Task: estimate the PBE+D4 result for a Cd$_\text{Ga}$ center in In$_3$GaSe$_2$S$_2$ (No. 156) (doped at 1 in 4, biaxially strained by -3% in the (0001) plane) (remark: doubtful: the moment doesn't fit the electron count, so bands are partly filled on this k-mesh).
Answer: total spin moment m$_s$ of the cell 0.557 Bohr magnetons and largest local magnetic moment (spin contribution) 0.033 Bohr magnetons

Task: estimate the DFT (PBE) result for an In$_\text{Zn}$ center in KZnP (No. 194) (doped at 1 in 8, biaxially strained by -1% in the (0001) plane) (remark: doubtful: the moment doesn't fit the electron count, so bands are partly filled on this k-mesh).
Answer: total spin moment m$_s$ of the cell 0.725 Bohr magnetons and largest local magnetic moment (spin contribution) 0.060 Bohr magnetons

Task: estimate the r²SCAN+rVV10 result for a N$_\text{O}$ center (site 1 of 5) in Y$_2$GeSiO$_7$ (No. 8) (1 in every 21 substituted).
Answer: total spin moment m$_s$ of the cell 1 Bohr magnetons and largest local magnetic moment (spin contribution) 0.584 Bohr magnetons

Q: What does AM05 give for a V$_\text{Sb}^{0}$ center in skutterudite cobalt triantimonide (32-atom host supercell) (remark: doubtful: the moment doesn't fit the electron count, so bands are partly filled on this k-mesh)?
A: The total spin moment m$_s$ of the cell is 0.824 Bohr magnetons and the largest local magnetic moment (spin contribution) is 0.308 Bohr magnetons.

Task: estimate the PBE+D3(BJ) result for a Ge$_\text{P}$ center (next to 1 Al and 3 In) in In$_2$AlP$_3$ (No. 156) (1 in every 12 substituted) (remark: doubtful: the moment doesn't fit the electron count, so bands are partly filled on this k-mesh).
Answer: total spin moment m$_s$ of the cell 0.515 Bohr magnetons and largest local magnetic moment (spin contribution) 0.106 Bohr magnetons

Q: What does DFT (PBEsol) give for Ga substituting for Ge (site 2 of 3) in Ge3Si3N8 (Pm) (1 in 6) (remark: doubtful: the moment doesn't fit the electron count, so bands are partly filled on this k-mesh)?
A: The total spin moment m$_s$ of the cell is 0.704 Bohr magnetons and the largest local magnetic moment (spin contribution) is 0.169 Bohr magnetons.

Task: estimate the optB88-vdW result for a H$_\text{i}^{0}$ center in 2H graphite (carbon) (36-atom host supercell) (remark: doubtful: the moment doesn't fit the electron count, so bands are partly filled on this k-mesh).
Answer: total spin moment m$_s$ of the cell 0.750 Bohr magnetons and largest local magnetic moment (spin contribution) 0.115 Bohr magnetons

Q: What does r²SCAN+D4 give for a neutral Al-on-As antisite (site 2 of 2) in Al4SbAs3 (P-42m) (under +1.5% of biaxial strain in the (001) plane, 64-atom cell) (remark: doubtful)?
A: The total spin moment m$_s$ of the cell is 2 Bohr magnetons.

Task: estimate the PW91 result for an As$_\text{Ge}$ center in ordered Si$_{0.875}$Ge$_{0.125}$ (No. 215) (1 in every 4 substituted) (remark: doubtful).
Answer: total spin moment m$_s$ of the cell 0.347 Bohr magnetons and largest local magnetic moment (spin contribution) 0.009 Bohr magnetons

Q: What does DFT (LDA) give for a neutral Br vacancy in HfNBr (Pmmn) (24-atom cell)?
A: The total spin moment m$_s$ of the cell is 0.996 Bohr magnetons and the largest local magnetic moment (spin contribution) is 0.055 Bohr magnetons.

Task: estimate the DFT (PBEsol) result for a V$_\text{O}^{0}$ center (next to 2 Fe) in FeScO$_3$ (No. 155) (40-atom host supercell).
Answer: total spin moment m$_s$ of the cell 0.000 Bohr magnetons and largest local magnetic moment (spin contribution) 3.444 Bohr magnetons

Q: What does PBE0 give for Pt substituting for Ru in RuGe (Pm-3m) (1 in 16) (remark: doubtful: the moment doesn't fit the electron count, so bands are partly filled on this k-mesh)?
A: The total spin moment m$_s$ of the cell is 0.750 Bohr magnetons and the largest local magnetic moment (spin contribution) is 0.300 Bohr magnetons.

Task: estimate the DFT (r2SCAN) result for a V$_\text{C}^{0}$ center in smithsonite (zinc carbonate) (No. 167) (40-atom host supercell).
Answer: total spin moment m$_s$ of the cell 4 Bohr magnetons and largest local magnetic moment (spin contribution) 1.116 Bohr magnetons

Task: estimate the PBE+D3(BJ) result for an Al$_\text{Cd}$ center in CaCd$_2$P$_2$ (No. 164) (1 in every 12 substituted) (remark: doubtful).
Answer: total spin moment m$_s$ of the cell 0.308 Bohr magnetons and largest local magnetic moment (spin contribution) 0.027 Bohr magnetons

Q: What does vdW-DF-C09 give for a B$_\text{Si}$ center in low quartz (silica) (1 in every 9 substituted)?
A: The total spin moment m$_s$ of the cell is 1 Bohr magnetons and the largest local magnetic moment (spin contribution) is 0.213 Bohr magnetons.

Q: What does PBE+D3 give for a neutral Zn vacancy in InGaZnO4 (R3m) (28-atom cell)?
A: The total spin moment m$_s$ of the cell is 2 Bohr magnetons and the largest local magnetic moment (spin contribution) is 0.500 Bohr magnetons.

Q: What does DFT (r2SCAN) give for a N$_\text{O}$ center (site 3 of 3) in ordered Mg$_{0.4}$Zn$_{0.6}$O (No. 44) (N doping level: 20%)?
A: The total spin moment m$_s$ of the cell is 1 Bohr magnetons.

Q: What does DFT (PBE) give for a neutral C vacancy (site 3 of 5) in SnSi4C5 (Cm) (30-atom cell) (remark: doubtful: the moment doesn't fit the electron count, so bands are partly filled on this k-mesh)?
A: The total spin moment m$_s$ of the cell is 1.362 Bohr magnetons and the largest local magnetic moment (spin contribution) is 0.148 Bohr magnetons.

Task: estimate the DFT (PBE) result for a N$_\text{O}$ center (site 2 of 3) in ordered Zr$_{0.25}$Ti$_{0.75}$O$_2$ (No. 21) (1 in every 24 substituted).
Answer: total spin moment m$_s$ of the cell 1 Bohr magnetons and largest local magnetic moment (spin contribution) 0.543 Bohr magnetons

Q: What does DFT (PBE) give for a neutral Mg vacancy in MgCd2ZnS4 (P3m1) (32-atom cell) (remark: doubtful: the moment doesn't fit the electron count, so bands are partly filled on this k-mesh)?
A: The total spin moment m$_s$ of the cell is 1.597 Bohr magnetons and the largest local magnetic moment (spin contribution) is 0.189 Bohr magnetons.

Task: estimate the DFT (PBE) result for a V$_\text{Al}^{0}$ center in ordered Sc$_{0.5}$Al$_{0.5}$N (No. 115) (32-atom host supercell).
Answer: total spin moment m$_s$ of the cell 3 Bohr magnetons and largest local magnetic moment (spin contribution) 0.195 Bohr magnetons

Q: What does vdW-DF-cx give for a V$_\text{W}^{0}$ center in Cu$_2$PtWO$_6$ (No. 148) (40-atom host supercell) (remark: doubtful: the moment doesn't fit the electron count, so bands are partly filled on this k-mesh)?
A: The total spin moment m$_s$ of the cell is 2.252 Bohr magnetons and the largest local magnetic moment (spin contribution) is 0.181 Bohr magnetons.

Task: estimate the DFT (r2SCAN) result for a Mn$_\text{Cd}$ center (next to 3 S and 1 Se) in Cd$_2$HgS$_2$Se (No. 156) (1 in every 8 substituted).
Answer: total spin moment m$_s$ of the cell 5.001 Bohr magnetons and largest local magnetic moment (spin contribution) 4.393 Bohr magnetons

Task: estimate the DFT (PBEsol) result for a N$_\text{O}$ center (site 1 of 5) in K$_2$TaNbO$_6$ (No. 5) (1 in every 18 substituted).
Answer: total spin moment m$_s$ of the cell 1 Bohr magnetons and largest local magnetic moment (spin contribution) 0.455 Bohr magnetons